paracelsian-type SrGa2Si2O8, start: r²SCAN / GW (G0W0 from r2SCAN) / computed bandgap energy 7.38 eV
trigonal CuZn2FeO4 (P-3m1) / hybrid DFT (HSE06) / computed direct gap E_g^dir 1.75 eV
orthorhombic CrSn2O6 (Pbcn) / r2SCAN+U+rVV10 (remark: the magnetic order is undecided) / maximum local moment m_max 1.73 Bohr magnetons / magnetic polarization J 0.24 T / energy by which FM order is favored over the best competing order 1 meV per magnetic atom
tetragonal RuS (P4/nmm) / the learned potential PET-MAD, at its own relaxed structure and not DFT's / mean atomic volume of the MLFF-optimized structure 18.95 A^3/atom / MLIP formation energy (MLIP-relaxed structures) -0.398 eV/atom / MLIP energy above competing phases (MLIP-relaxed structures) 117 meV atom⁻¹
B2 VRu (Pm-3m), (211) surface / DFT (r2SCAN) / WF 4.15 eV
CuTaF8 (C2/m) / r2SCAN+rVV10 / formation energy from the elements -2.64 eV/atom
ε-CoSi, (100) face, spin polarisation off / DFT (r2SCAN) / surface energy per unit area 2.11 J m⁻²
orthorhombic IrCuZn3 (Cmmm) / DFT (r2SCAN) / ρ 11.40 g/cm³ / energy above the convex hull of competing phases 39 meV atom⁻¹ / cohesion energy 3.29 eV/atom / D(E_F) 0.33 per eV per atom